| Crystal | Symmetry | Theory | Result |
|---|---|---|---|
| monoclinic V4GaAl3 | C2/m | r²SCAN | nearest neighbours (V–Al) 2.67 Å; nearest neighbours (V–Ga) 2.67 Å |
| triclinic Tl3Fe2Cl8 | P-1 | r2SCAN+U+rVV10 | nearest neighbours (Fe–Cl) 2.24 Å; nearest neighbours (Tl–Cl) 3.08 Å |
| PbCuNiF6 | P-31c | r2SCAN+U | nearest neighbours (Ni–F) 2.01 Å; nearest neighbours (Cu–F) 2.02 Å; nearest neighbours (Pb–F) 2.47 Å |
| cubic Ca6HfS8 | Fm-3m | r²SCAN | nearest neighbours (Hf–S) 2.58 Å; nearest neighbours (Ca–S) 2.82 Å |
| rhombohedral CsLiCuP | R3m | r²SCAN | nearest neighbours (Cu–P) 2.40 Å; nearest neighbours (Li–P) 2.44 Å; nearest neighbours (Cs–Li) 3.30 Å |
| monoclinic SrLaCrSnO6 | Pc | r2SCAN+U | nearest neighbours (Cr–O) 1.99 Å; nearest neighbours (Sn–O) 2.05 Å; nearest neighbours (La–O) 2.42 Å; nearest neighbours (Sr–O) 2.49 Å |
| ScSe | Cmcm | r2SCAN+rVV10 | nearest neighbours (Sc–Se) 2.69 Å |
| orthorhombic Eu2ThH8 | Immm | r²SCAN | nearest neighbours (H–H) 2.25 Å; nearest neighbours (Th–H) 2.30 Å; nearest neighbours (Eu–H) 2.35 Å |
| monoclinic MnCl2·4H2O | P21/c | r2SCAN+U+rVV10 | nearest neighbours (O–H) 0.97 Å; nearest neighbours (H–Cl) 2.13 Å; nearest neighbours (Mn–O) 2.17 Å |
| HoRe2 | P63/mmc | r²SCAN | nearest neighbours (Re–Re) 2.62 Å; nearest neighbours (Ho–Re) 3.13 Å |
| triclinic RbAg2MoBr8 | P-1 | r2SCAN+U+rVV10 | nearest neighbours (Mo–Br) 2.54 Å; nearest neighbours (Ag–Br) 2.67 Å; nearest neighbours (Rb–Br) 3.34 Å |
| triclinic Pm6NiBr10 | P-1 | r2SCAN+rVV10 | nearest neighbours (Pm–Ni) 2.69 Å; nearest neighbours (Pm–Br) 2.87 Å |